Calculated properties

rMS-RPBEl gives InSn3 (I-42d) a density of states within about 0.2 eV of the Fermi level of 0.423 states/eV per atom.

HSE06 gives Rh2RuAl4 (R3m) ((0001)-plane biaxial strain: +2%) (remark: doubtful: the average over energy may be far from the value at the Fermi level itself, and can even change the other way) a density of states within about 0.2 eV of the Fermi level of 0.569 states/eV per atom.

LDA+U predicts that Sr2MnTaO6 (Fm-3m) has a density of states within about 0.2 eV of the Fermi level of 0.145 states/eV per atom, a spin polarisation near the Fermi level of 100 % and a largest spin moment on one atom of 3.807 μB.

MS-B86bl predicts that Ru5Co3 (Im-3m) has a density of states within about 0.2 eV of the Fermi level of 1.361 states/eV per atom, a spin polarisation near the Fermi level of 19.77 % and a largest spin moment on one atom of 2.059 μB.

r2SCAN predicts that Sn4FeAl2O (P-3m1) has a density of states within about 0.2 eV of the Fermi level of 0.446 states/eV per atom, a spin polarisation near the Fermi level of -9.25 % and a largest spin moment on one atom of 2.499 μB.

r2SCAN predicts that Ti4InN2S (P-6m2) ((11-20)-plane biaxial strain: -1.2%) has a density of states within about 0.2 eV of the Fermi level of 0.521 states/eV per atom, an energy relative to the unstrained cell of 4.175 meV/atom and a mean in-plane stress, positive in tension of -4.277 GPa.

r²SCAN-L predicts that Ti3Ni2Si3Ge (Cm) has a density of states within about 0.2 eV of the Fermi level of 0.481 states/eV per atom.

PBEsol gives Nb5RuGe2 (P-4m2) a density of states within about 0.2 eV of the Fermi level of 0.458 states/eV per atom, a shear modulus (Hill average) of 104.8 GPa, a Young's modulus (Hill average) of 268.8 GPa, an elastic constant C11 of 357.1 GPa, an elastic constant C12 of 122.5 GPa and an elastic constant C13 of 122.0 GPa.

PBEsol predicts that Fe5Zn (P4/mmm) has a density of states within about 0.2 eV of the Fermi level of 0.960 states/eV per atom, a spin polarisation near the Fermi level of -3.70 %, a largest spin moment on one atom of 2.269 μB, a magnetocrystalline anisotropy (positive for an easy axis) of 0.017 meV/atom, a magnetocrystalline anisotropy per volume (positive for an easy axis) of 0.246 MJ/m³ and an orbital moment of the most magnetic element of 0.051 μB.

r2SCAN predicts that CeRu2As2 (I4/mmm) ((001)-plane biaxial strain: +2%) has a density of states within about 0.2 eV of the Fermi level of 1.666 states/eV per atom, a spin polarisation near the Fermi level of 67.73 % and a largest spin moment on one atom of 0.585 μB.

HSE06 gives ScAl2BP4 (Imm2) (with the lattice vectors of GaAl2BP4) a density of states within about 0.2 eV of the Fermi level of 0.146 states/eV per atom.

rMS-RPBEl predicts that Ti6CSe2 (C2/m) (biaxially strained by -3.6% in the (001) plane, cell otherwise fixed) has a density of states within about 0.2 eV of the Fermi level of 0.586 states/eV per atom.

LDA gives ZrNi4Au4 (I4/mmm) (with the lattice vectors of ZrPd4Au4) a density of states within about 0.2 eV of the Fermi level of 0.601 states/eV per atom.

LDA predicts that Ce2CoNiN (P4/mmm) has a density of states within about 0.2 eV of the Fermi level of 2.367 states/eV per atom and a largest spin moment on one atom of 0.000 μB.

revTPSS gives Cu2ZnSi2 (C2/m) (with the lattice vectors of Ag2ZnSi2) a density of states within about 0.2 eV of the Fermi level of 0.429 states/eV per atom.

HSE06 gives Nb3Ga4 (Immm) a density of states within about 0.2 eV of the Fermi level of 0.345 states/eV per atom.

LDA predicts that NbSnS2Se2 (R3m) (3 GPa) has a density of states within about 0.2 eV of the Fermi level of 0.672 states/eV per atom.

PBEsol predicts that Ta4N5 (I4/m) ((100)-plane biaxial strain: -1%) has a density of states within about 0.2 eV of the Fermi level of 0.171 states/eV per atom, an energy relative to the unstrained cell of 5.482 meV/atom and a mean in-plane stress, positive in tension of -7.864 GPa.

LDA predicts that TiWPtSi3 (Amm2) has a density of states within about 0.2 eV of the Fermi level of 0.587 states/eV per atom.

PBEsol predicts that TiWMoCo (Imm2) (under uniaxial strain of +0.5% in the [010] direction) has a density of states within about 0.2 eV of the Fermi level of 1.019 states/eV per atom, a mean Fermi velocity of 3.177 10⁵ m/s, a spin polarisation near the Fermi level of 6.43 %, a largest spin moment on one atom of 0.917 μB, an energy relative to the unstrained cell of 0.123 meV/atom and a uniaxial stress, positive in tension of 1.011 GPa.

HSE06 predicts that Ru4CoAu4 (I4/mmm) ((100)-plane biaxial strain: -3.6%) has a density of states within about 0.2 eV of the Fermi level of 0.483 states/eV per atom, a spin polarisation near the Fermi level of 5.54 % and a largest spin moment on one atom of 2.517 μB.

AM05+SOC gives 1T-VSe2 (P-3m1) a density of states within about 0.2 eV of the Fermi level of 0.589 states/eV per atom, a largest spin moment on one atom of 0.718 μB and a largest orbital moment on one atom, in size of 0.008 μB.

r2SCAN predicts that Co2Ir (I4/mcm) has a density of states within about 0.2 eV of the Fermi level of 0.925 states/eV per atom, a spin polarisation near the Fermi level of -38.61 % and a largest spin moment on one atom of 2.048 μB.

mBEEF gives Mg2LaAs2 (P-3m1) (+4.5% biaxial strain in the (0001) plane) a density of states within about 0.2 eV of the Fermi level of 0.471 states/eV per atom and a mean in-plane stress, positive in tension of 4.518 GPa.

PBEsol gives PdTe2 (P-3m1) (under +0.75% shear between [0001] and [1-100]) a density of states within about 0.2 eV of the Fermi level of 0.495 states/eV per atom, an energy relative to the unstrained cell of 0.056 meV/atom and a shear stress of 0.158 GPa.

HSE06 gives ordered In0.25Al0.75P (I4/mmm) a density of states within about 0.2 eV of the Fermi level of 0.320 states/eV per atom.

r2SCAN predicts that Zn2SnMg2Se5 (I4mm) has a density of states within about 0.2 eV of the Fermi level of 0.150 states/eV per atom.

r2SCAN predicts that Au5Cu3 (I4mm) (8 GPa) has a density of states within about 0.2 eV of the Fermi level of 0.253 states/eV per atom.

LDA gives Ti2BAs (Cmcm) (with the lattice vectors of Zr2BAs) a density of states within about 0.2 eV of the Fermi level of 0.577 states/eV per atom.

r2SCAN predicts that Co4RuAl3 (P4mm) has a density of states within about 0.2 eV of the Fermi level of 0.533 states/eV per atom, a spin polarisation near the Fermi level of -42.15 % and a largest spin moment on one atom of 2.208 μB.

PBEsol predicts that Ir3Fe3Cu2 (Cmmm) has a density of states within about 0.2 eV of the Fermi level of 0.932 states/eV per atom, a spin polarisation near the Fermi level of 8.16 % and a largest spin moment on one atom of 2.568 μB.

PBEsol predicts that Ti5Co4Ag (P4/mmm) (under uniaxial strain of +1% in the [110] direction) (remark: doubtful) has a density of states within about 0.2 eV of the Fermi level of 1.197 states/eV per atom, a largest spin moment on one atom of 0.604 μB and an energy relative to the unstrained cell of 0.519 meV/atom.